First-principles data

MACE-MPA-0 (machine-learned potential) predicts that Pb4SnTe5 in R-3m (biaxial ε_∥ = -2%, (0001) plane) has a lowest optical phonon at the zone centre (negative if imaginary) of 29.85 cm⁻¹.

DFT-PBEsol predicts that ScGaAlN3 in I4mm (biaxial ε_∥ = +1.5%, (110) plane) has a lowest optical phonon at the zone centre (negative if imaginary) of 62.28 cm⁻¹.

DFT-r2SCAN predicts that CdSe in Fm-3m (biaxial ε_∥ = -1%, (001) plane) has a lowest optical phonon at the zone centre (negative if imaginary) of 75.26 cm⁻¹.

HSEsol gives La3Ga2 in I4/mmm (biaxial ε_∥ = +1.5%, (001) plane) a lowest optical phonon at the zone centre (negative if imaginary) of 41.81 cm⁻¹.

DFT-PBEsol predicts that Al4N3P in P-43m has a lowest optical phonon at the zone centre (negative if imaginary) of 236.3 cm⁻¹, a mean lattice thermal conductivity at 300 K of 64.85 W/(m K) and a mean lattice thermal conductivity at 300 K with a single isotope of each element of 64.86 W/(m K).

DFT-PBEsol gives CaSnP2 in I-42d a lowest optical phonon at the zone centre (negative if imaginary) of 68.68 cm⁻¹.

vdW-DF2 gives BaRaCaSeO6 in F-43m a lowest optical phonon at the zone centre (negative if imaginary) of 102.6 cm⁻¹.

DFT-r2SCAN gives CdSiAsP in I212121 (same cell size and shape as ZnSiAsP) a lowest optical phonon at the zone centre (negative if imaginary) of 38.48 cm⁻¹, a mean electronic relative permittivity of 10.19 and a long-wavelength refractive index (mean over directions) of 3.192.

BEEF-vdW predicts that NiGe in Pmmn has a lowest optical phonon at the zone centre (negative if imaginary) of 98.42 cm⁻¹.

HISS gives ZrSiCSn in P3m1 a lowest optical phonon at the zone centre (negative if imaginary) of -25.42 cm⁻¹.

DFT (LDA) predicts that Si2SSe3 in C2 has a lowest optical phonon at the zone centre (negative if imaginary) of 68.80 cm⁻¹.

DFT-PBEsol predicts that Mg3TaN3 in Cmcm (+2% biaxial (100) strain at constant perpendicular cell length) has a lowest optical phonon at the zone centre (negative if imaginary) of 45.39 cm⁻¹.

PET-OMAD-S (machine-learned potential) predicts that CsIn4Cl5 in I4/m has a lowest optical phonon at the zone centre (negative if imaginary) of -46.77 cm⁻¹.

DFT-PBEsol predicts that La2PtPd in Fm-3m has a lowest optical phonon at the zone centre (negative if imaginary) of 43.71 cm⁻¹.

MACE-MPA-0 (machine-learned potential) gives WV3C4 in Pmm2 a lowest optical phonon at the zone centre (negative if imaginary) of 152.2 cm⁻¹.

HSEsol gives MgYPt4 in F-43m (same cell size and shape as MgYNi4) a lowest optical phonon at the zone centre (negative if imaginary) of -80.28 cm⁻¹.

DFT-PBEsol gives In2GeO in I-42d a lowest optical phonon at the zone centre (negative if imaginary) of 42.30 cm⁻¹.

DFT-r2SCAN gives ordered In0.5Al0.5N in R-3m (at 6 GPa) a lowest optical phonon at the zone centre (negative if imaginary) of 201.5 cm⁻¹ and a lattice thermal conductivity across the c axis at 300 K of 17.31 W/(m K).

DFT-PBEsol predicts that HfNbC in R3m has a lowest optical phonon at the zone centre (negative if imaginary) of 159.4 cm⁻¹.

DFT-r2SCAN predicts that In4AlAsSb4 in R3m has a lowest optical phonon at the zone centre (negative if imaginary) of 27.98 cm⁻¹, a mean lattice thermal conductivity at 300 K of 11.71 W/(m K), a lattice thermal conductivity across the c axis at 300 K of 13.15 W/(m K) and a mean lattice thermal conductivity at 300 K with a single isotope of each element of 11.79 W/(m K).

DFT-r2SCAN predicts that Ag2InAlSeS3 in P1 has a lowest optical phonon at the zone centre (negative if imaginary) of 27.19 cm⁻¹, a mean electronic relative permittivity of 6.077 and a long-wavelength refractive index (mean over directions) of 2.465.

DFT-PBEsol gives chalcopyrite ZnGeAs2 in I-42d (biaxial ε_∥ = +3.6%, (110) plane) a lowest optical phonon at the zone centre (negative if imaginary) of 70.73 cm⁻¹.

DFT-r2SCAN gives BaSrGa4S4Se4 in C222 (at 4 GPa) a lowest optical phonon at the zone centre (negative if imaginary) of 31.71 cm⁻¹.

HSE12s predicts that Sc2Ru3Al in Cmmm has a lowest optical phonon at the zone centre (negative if imaginary) of 124.5 cm⁻¹.